DFT results

We ran SCAN+rVV10 on Mg4S5Se3Zn4 (P3m1) and found that its harmonic mean of the directional hole effective masses is 0.492 m0.